{"formula": "orthorhombic Si2CN4 (silicon carbodiimide nitride)", "sg": "Aea2, orthorhombic", "case": "Ru_i", "xc": "r²SCAN", "Bader charge of the Ru atom in charge state +3 [e]": 1.27, "Bader charge of the Ru atom in charge state +1 [e]": 0.86, "Bader charge of the Ru atom in charge state 0 [e]": 0.81, "Bader charge of the Ru atom in charge state -2 [e]": 0.66, "Bader charge of the Ru atom in charge state -3 [e]": 0.73, "Bader charge of the Ru atom in charge state -4 [e]": 0.68}
{"formula": "cubic Al3InP4", "sg": "P-43m, cubic", "case": "Ru_Al, an ordered alloy", "xc": "r²SCAN", "Bader charge of the Ru atom in charge state +1 [e]": 0.25, "Bader charge of the Ru atom in charge state 0 [e]": 0.24}